Calculated properties

Q: What does optB88-vdW//rev-vdW-DF2 give for Al(CH3)2 adsorbed on Al-terminated θ-CuAl2(001) precovered with 15.7 Al per nm² (simulation cell of 1.46 nm² in the surface plane) (remark: the same calculation in rev-vdW-DF2 missed its lab check on clean surfaces)?
A: The formation energy (against Al(s), CH4(g) and H2(g)) is 0.50 eV and the change in adsorption energy from the clean surface (positive if weaker) is -0.16 eV.

Task: estimate the rev-vdW-DF2 result for NH2 adsorbed on Si-terminated C49-TiSi2(021) (axes a < c < b) (remark: this method missed its lab check).
Answer: formation energy (against NH3(g) and H2(g)) -1.39 eV

Q: What does rev-vdW-DF2 give for EtCp adsorbed on Al/Co-terminated CoAl(110) (remark: this method missed its lab check)?
A: The formation energy (against CH4(g) and H2(g)) is 5.60 eV.

Task: estimate the DFT-r2SCAN result for one N atom replacing one O atom in amorphous In-Ga oxide (In:Ga atomic ratio 1:5) (at an O site with original Ga–O bond lengths of 1.84, 1.90 and 1.98 Å, EF at the CBM, referenced to ½N₂ and ½O₂) (remark: a learned potential made the glass; not checked against measurements, and a related check on crystals missed; one site in one model; includes a lasting rearrangement of the glass).
Answer: formation energy (charge -1) 3.65 eV

Q: What does DD-PBE0 give for an O vacancy holding one H in amorphous In-Zn oxide (In:Zn = 2:1) (average over sites, Fermi energy at the conduction band bottom, with respect to ½O₂ and ½H₂) (remark: a learned potential made the glass; not checked against measurements; some of its traps are shallow in r2SCAN, and may ionise in a larger cell)?
A: The formation energy (charge -1) is 4.32 eV.

Q: What does RPBE//rev-vdW-DF2 give for CH₂C(O)CC(CH)O adsorbed on the Mo(110) surface (remark: the same calculation in rev-vdW-DF2 missed its lab check)?
A: The formation energy (against CH4(g), H2O(g) and H2(g)) is 6.74 eV.

Task: estimate the DFT-r2SCAN result for interstitial H near the interface of HfO2/SiO2 on Si(001) (6.5 Å into the Si from interface 1, the upper (001) face of Si against SiO2, bonded to 2 Si at charge +1, bonded to 1 Si at charge -1, Fermi level at the VBM of Si, against H2 molecules) (remark: one site in one model; its depth differs with its charge; not checked against measurements).
Answer: formation energy (charge +1) 1.02 eV

Task: estimate the RPBE//rev-vdW-DF2 result for COH on Al-terminated Al₃Ti(110) (remark: the same calculation in rev-vdW-DF2 missed its lab check).
Answer: formation energy (against CH4(g), H2O(g) and H2(g)) 2.73 eV

Q: What does DFT-r2SCAN give for nitrogen substituting for oxygen in amorphous indium gallium zinc oxide (In:Ga:Zn = 3:1:1) (average over sites, Fermi energy at the conduction band bottom, with respect to ½N₂ and ½O₂) (remark: a learned potential made the glass; not checked against measurements, and a related check on crystals missed)?
A: The formation energy (charge +1) is 5.11 eV and the formation energy (charge -1) is 4.39 eV.

Q: What does HISS give for H interstitial defect in amorphous InGaZnO₄ (mean over sites, Fermi level at the conduction band minimum, against ½H₂) (remark: a learned potential made the glass; not checked against measurements; some of its traps are shallow in r2SCAN, and may ionise in a larger cell)?
A: The formation energy (charge -1) is 0.45 eV.

Q: What does r²SCAN+rVV10//rev-vdW-DF2 give for P2 on Al-terminated Al₃Ta(110) (remark: the same calculation in rev-vdW-DF2 missed its lab check)?
A: The formation energy (against PH3(g) and H2(g)) is -2.09 eV.

Q: What does optB88-vdW//rev-vdW-DF2 give for MoO₂(HBr)NBr on Mo/N-terminated β-Mo₂N(001) (remark: the same calculation in rev-vdW-DF2 missed its lab check)?
A: The formation energy (against Mo(s), HBr(g), NH3(g), H2O(g) and H2(g)) is -4.66 eV.

Task: estimate the r²SCAN+rVV10//rev-vdW-DF2 result for CH₂C(O)CHC(CH₂)O* on CO-precovered Rh(111), 6.0 CO nm⁻² (simulation cell of 1.01 nm² in the surface plane) (remark: the same calculation in rev-vdW-DF2 missed its lab check on clean surfaces; the slab's lower magnetic state isn't used).
Answer: formation energy (against CH4(g), H2O(g) and H2(g)) 5.04 eV and change in adsorption energy from the clean surface (positive if weaker) 0.27 eV

Task: estimate the r²SCAN+rVV10//rev-vdW-DF2 result for adsorbed AlH(Me-amd) on iridium (111) (Me-amd: N,N'-dimethylacetamidinate) (remark: the same calculation in rev-vdW-DF2 missed its lab check; a bond is so stretched that an adsorbate may be little more than its pieces).
Answer: formation energy (against Al(s), CH4(g), NH3(g) and H2(g)) 0.58 eV

Task: estimate the DFT-r2SCAN result for one F atom replacing one O atom in amorphous In-Ga oxide (In:Ga atomic ratio 3:1) (at an O site with original In–O bond lengths of 2.06, 2.07 and 2.10 Å, EF at the CBM, referenced to ½F₂ and ½O₂) (remark: a learned potential made the glass; not checked against measurements; one site in one model).
Answer: formation energy (charge +1) -1.72 eV

Task: estimate the DD-PBE0 result for an O vacancy holding two H in amorphous In-Ga-Zn oxide (In:Ga:Zn = 2:1:3) (mean over sites, Fermi level at the conduction band minimum, against ½O2 and ½H2) (remark: a learned potential made the glass; not checked against measurements).
Answer: formation energy (charge +2) 2.96 eV and formation energy (charge 0) 3.74 eV

Q: What does DFT-r2SCAN give for interstitial O in amorphous Ga-Zn oxide (Ga:Zn = 1:5) (at a site where it rests at charge 0 as a peroxide ion, with O bonded to Ga at 1.93 Å, Zn at 2.03 Å, Zn at 2.18 Å, and O bonded to Zn at 2.07 Å, Ga at 2.25 Å, Fermi level at the conduction band minimum, against ½O2) (remark: a learned potential made the glass; not checked against measurements, and a related check on crystals missed; a single hole may be bound too weakly; one site in one model)?
A: The formation energy (charge -1) is -0.31 eV.

Q: What does DD-PBE0 give for O interstitial in amorphous In-Ga-Zn-O (In:Ga:Zn = 3:2:1) (at a site where it rests at charge 0 as a peroxide ion, with O bonded to Ga at 1.91 Å, In at 2.16 Å, and O bonded to Zn at 1.98 Å, Ga at 2.01 Å, Fermi level at the conduction band minimum, against ½O2) (remark: a learned potential made the glass; not checked against measurements, and a related check on crystals missed; a single hole may be bound too weakly; one site in one model)?
A: The formation energy (charge -1) is 0.09 eV.

Q: What does rev-vdW-DF2 give for SiH₂I on Si-terminated tetragonal WSi₂(112) (remark: this method missed its lab check; some starts fell apart, so it may be short-lived)?
A: The formation energy (against SiH4(g), HI(g) and H2(g)) is -1.74 eV.

Task: estimate the HISS result for an interstitial O₂ in amorphous InGaZnO_x (In:Ga:Zn = 1:2:1) (averaged over sites bordering voids, Fermi level at the bottom of the conduction band, O₂ gas as reference) (remark: a learned potential made the glass; not checked against measurements, and a related check on crystals missed; without dispersion).
Answer: formation energy (charge 0) 0.82 eV, formation energy (charge -1) -0.43 eV and formation energy (charge -2) -1.38 eV

Task: estimate the rev-vdW-DF2 result for CH₃CC on Al-terminated gamma-TiAl(110) (remark: this method missed its lab check).
Answer: formation energy (against CH4(g) and H2(g)) 2.58 eV

Q: What does HSE06 (relaxed in HSE06) give for fluorine substituting for oxygen in amorphous indium gallium zinc oxide (In:Ga:Zn = 2:2:1) (O site originally coordinated by Ga (1.86 Å) and two In (2.09, 2.23 Å), EF at the CBM, referenced to ½F₂ and ½O₂) (remark: a learned potential made the glass; not checked against measurements; one site in one model)?
A: The formation energy (charge +1) is -1.02 eV and the formation energy (charge -1) is 0.28 eV.

Task: estimate the optB88-vdW//rev-vdW-DF2 result for Rh(PF₃)(ads) on RhAl(110) with Al/Rh termination (remark: the same calculation in rev-vdW-DF2 missed its lab check).
Answer: formation energy (against Rh(s), HF(g), PH3(g) and H2(g)) -2.39 eV

Task: estimate the DFT-r2SCAN result for one F atom replacing one O atom in amorphous In-Zn oxide (In:Zn atomic ratio 1:5) (O site with bond lengths of 1.98, 2.01 Å (O–Zn) and 2.16, 2.23 Å (O–In) before defect formation, εF at the CBM, μ = ½E(F₂) and ½E(O₂)) (remark: a learned potential made the glass; not checked against measurements; one site in one model).
Answer: formation energy (charge +1) -1.20 eV

Task: estimate the rev-vdW-DF2 result for Hf(HBr)NBr(ads) on HfN(100) with Hf/N termination (remark: this method missed its lab check; the program warned about an electronic state).
Answer: formation energy (against Hf(s), HBr(g), NH3(g) and H2(g)) -3.02 eV

Task: estimate the HISS result for an O vacancy near the interface of monoclinic HfO2(001) on amorphous SiO2 (1.9 Å into the amorphous SiO2 from interface 2, at a site bonded to 2 Si, Fermi level at the VBM of monoclinic HfO2, against O2 molecules) (remark: one site in one model; not checked against measurements).
Answer: formation energy (charge +1) 3.93 eV and formation energy (charge 0) 5.52 eV

Task: estimate the DFT-r2SCAN result for an interstitial N₂ in amorphous InGaZnO_x (In:Ga:Zn = 1:1:2) (EF = EC, N₂ gas reference, site bordering a void, molecular N₂ for q = 0, one N without metal bonds, the other with N–In bond length 2.57 Å) (remark: a learned potential made the glass; not checked against measurements; without dispersion; one site in one model).
Answer: formation energy (charge 0) 0.84 eV

Q: What does DFT-HSE06 give for one absorbed water molecule (undissociated or split into a hydroxyl pair) in an amorphous oxide with cation ratio In:Ga:Zn = 5:1:6 (at a site beside a void where it rests at charge 0 as two hydroxyls, with O bonded to Zn at 2.09 Å, In at 2.27 Å, In at 2.30 Å, and O bonded to Zn at 1.96 Å, Zn at 2.05 Å, Zn at 2.23 Å, Fermi level at the conduction band minimum, against water vapour) (remark: a learned potential made the glass; not checked against measurements, and a related check on crystals missed; without dispersion; one site in one model; includes a lasting rearrangement of the glass)?
A: The formation energy (charge 0) is -0.48 eV.

Q: What does rev-vdW-DF2 give for CH₃N adsorbed on the Ni(111) surface (remark: this method missed its lab check)?
A: The formation energy (against CH4(g), NH3(g) and H2(g)) is 0.43 eV.

Task: estimate the rev-vdW-DF2 result for Ru(C₂H₄) adsorbed on the Ru(101̄5) surface (remark: this method missed its lab check).
Answer: formation energy (against Ru(s), CH4(g) and H2(g)) 1.06 eV

Task: estimate the DFT-HSE06 result for nitrogen substituting for oxygen in amorphous indium gallium zinc oxide (In:Ga:Zn = 2:3:1) (in place of an O atom that was bonded to Ga at 1.84 and 1.87 Å and In at 2.07 Å, Fermi level at the bottom of the conduction band, with 1/2 N₂ and 1/2 O₂ as references) (remark: a learned potential made the glass; not checked against measurements, and a related check on crystals missed; one site in one model).
Answer: formation energy (charge +1) 6.26 eV and formation energy (charge -1) 3.54 eV

Q: What does HISS give for nitrogen substituting for oxygen in amorphous indium gallium zinc oxide (In:Ga:Zn = 1:3:2) (O site originally coordinated by three Ga (1.86, 1.87, 2.19 Å) and one In (2.30 Å), EF at the CBM, referenced to ½N₂ and ½O₂) (remark: a learned potential made the glass; not checked against measurements, and a related check on crystals missed; one site in one model; includes a lasting rearrangement of the glass)?
A: The formation energy (charge +1) is 6.42 eV.